DFT results

We ran ωB97M-V without VV10//ωB97X-D3(BJ) on gaseous IrO4 (name: iridium tetroxide) (remark: not checked against measurements) and found that its mean static electronic polarizability is 7.68 Å³. When the reaction AsH3 → AsH2* + H* (opening one of the surface's Si-O bonds) on a-SiO2 in the dried state (surface concentration of free OH: 1.4/nm²) with Si sites that are strained and exposed (1.45 nm² supercell) is calculated with optB88-vdW//r²SCAN+rVV10 (remark: r2SCAN+rVV10 missed its lab check on barriers; one patch of a glass that a learned potential made; the slab has a lower form), the activation barrier (from the adsorbed state) is 1.10 eV and the transition-state energy (relative to the separated reactants) is 0.68 eV. We ran RPBE//rev-vdW-DF2 on the surface reaction Sc(CH3CH(CH2)CH3)Cl2(ads) + H(ads) → ScCl2(ads) + CH3CH(CH3)CH3(ads) on Al/Sc-terminated Al3Sc(111) (remark: this method puts whole depositions too far uphill) and found that its reaction energy (each species adsorbed separately) is -0.38 eV. We ran rev-vdW-DF2 on cyclo[CH2CH2CH2CH2CHCH] adsorbed on Si-terminated hexagonal MoSi2(10-11) (remark: this method missed its lab check) and found that its adsorption energy (negative if bound) is -1.40 eV and its formation energy (against CH4(g) and H2(g)) is 3.83 eV. When heavily tellurium-doped GaN (P63mc, 2.78% of the nitrogen replaced, 1.2×10²¹ dopant atoms/cm³) (neutral dopants arranged periodically, fixed undoped r2SCAN cell, without spin-orbit interaction) is calculated with LAK on r²SCAN geometries (remark: the same calculation in HSE06 missed its lab check), the optical effective mass of the electrons is 0.476 m_e and the unscreened plasma energy is 1.88 eV. We ran r²SCAN ΔSCF on HSE06 geometries on an O atom (bonded to 2 Si at 1.62 Å with an angle of 132°; 5.5 Å into the amorphous SiO2 from the interface) in a stack of N-incorporated SiO2 on 4H-SiC(11-20) (remark: atoms' shifts narrowly missed their lab check; one small model of the interface) and found that its core-level O 1s binding-energy shift (relative to the mean line inside the amorphous SiO2) is 0.04 eV. We ran transition-state theory on HSE06-D3(BJ)//r²SCAN+rVV10 on the reaction [C6H3N3]H* + RuO4 → [C6H3N3]ORuO2(OH)* at a full inhibitor layer of benzotriazole (bound by benzotriazole + NH2* → C6H4N3* + NH3; 3.4 per nm²), less one molecule per cell, on amorphous Si3N4 surface with 4.3 NH2 nm⁻² and 4.3 NH nm⁻² (1.16 nm² slab cell, gas phase at 10 Pa) (remark: not checked against measurements; its edge-sharing tetrahedra may be unusually reactive; one patch of a glass that a learned potential made; the slab has a lower form; with estimated vibrations) and found that its Arrhenius activation energy of the reaction from the adsorbed state (250 °C) is 0.94 eV, its log10 of the rate constant of the reaction from the adsorbed state in s⁻¹ (250 °C) is 2.9, its log10 of the reverse rate constant in s⁻¹ (250 °C) is -12.2 and its log10 of the reaction probability per collision (250 °C) is -7.1. We ran scalar-relativistic r²SCAN on a pair of neutral Cs and La atoms in vacuum (lowest-energy spin-unrestricted solution found) and found that its net number of unpaired spins (1.1 Å apart) is 2, its net number of unpaired spins (1.2 Å apart) is 2, its net number of unpaired spins (1.3 Å apart) is 4, its net number of unpaired spins (1.4 Å apart) is 4, its net number of unpaired spins (1.5 Å apart) is 6 and its net number of unpaired spins (2.8 Å apart) is 4.